Computed values

With DFT (PBEsol), we obtain for α-Zr (P6$_{3}$/mmc) a N(E) within ~0.4 eV of E$_{F}$ of 1.188 states/eV per atom, an intraband plasma frequency ω$_{p}$ (isotropic average) of 4.143 eV, a ħω_p,ab of 3.957 eV, a c-axis Drude plasma frequency of 4.491 eV, a directionally averaged resistivity–mean free path product of 12.53 10⁻¹⁶ Ω m² and a ρλ figure of merit for basal-plane transport of 15.05 10⁻¹⁶ Ω m².

Calculations on Sn2Sb3As3 (Fmm2) with DFT (PBEsol) yield a N(E) within ~0.4 eV of E$_{F}$ of 0.430 states/eV per atom and a maximum phonon frequency at Γ (simulation cell) of 154.4 cm-1.

With hybrid DFT (HSE06), we obtain for Ca$_{2}$CuAuZn$_{4}$Sn$_{2}$ (Amm2) a N(E) within ~0.4 eV of E$_{F}$ of 0.349 states/eV per atom, a maximum phonon frequency at Γ (simulation cell) of 215.5 cm-1 and a formation energy referenced to the I4mm phases of CaAuZn$_{2}$Sn and CaCuZn$_{2}$Sn of -3.380 meV per atom.

With TPSS, we obtain for BaSrIn2O6 (Fm-3m) a N(E) within ~0.4 eV of E$_{F}$ of 0.862 states/eV per atom.

Calculations on 1T-TiS$_{2}$ with rVV10 yield a N(E) within ~0.4 eV of E$_{F}$ of 0.247 states/eV per atom.

Calculations on NbPt$_{3}$ (Fmmm) with hybrid DFT (HSE06) yield a N(E) within ~0.4 eV of E$_{F}$ of 0.360 states/eV per atom and a maximum phonon frequency at Γ (simulation cell) of 182.4 cm-1.

Calculations on TiNi2 (Cmcm) with DFT (r2SCAN) yield a N(E) within ~0.4 eV of E$_{F}$ of 0.794 states/eV per atom and a maximum phonon frequency at Γ (simulation cell) of 288.0 cm-1.

With DFT (LDA), we obtain for CuGe$_{2}$P$_{3}$ (Cm) a N(E) within ~0.4 eV of E$_{F}$ of 0.109 states/eV per atom.